Crystal & Space group & Theory & Result \\
\hline
C$_{18}$H$_{10}$Cl$_2$O$_2$ & P-1, #2 & r2SCAN+rVV10 shifted to the HSE06 gap & direct absorption edge (α = 1 μm⁻¹) 2.93 eV; computed absorption onset relative to the band gap 0.01 eV; direct absorption edge (α = 10 μm⁻¹) 3.83 eV; direct absorption coefficient at 589 nm 0.00 per μm; theoretical maximum power conversion efficiency of a 0.5 μm thick solar cell from direct absorption 5.1 % \\
BiGa$_2$OF$_7$ & Imm2, #44 & r2SCAN meta-GGA & hole mass parallel to the c-axis 0.96 mₑ; hole effective mass along the b axis 5.1 mₑ; effective mass of holes in the a direction 6.2 mₑ \\
NiU$_3$O$_{10}$ & P-1, #2 & r2SCAN+U & average spin moment per Ni atom including induced moments 2 Bohr magnetons \\
V$_3$AuC & Pm-3m, #221 & r2SCAN meta-GGA & single-crystal elastic constant C11 409 GPa; single-crystal elastic constant C12 85.2 GPa; single-crystal elastic constant C44 110 GPa \\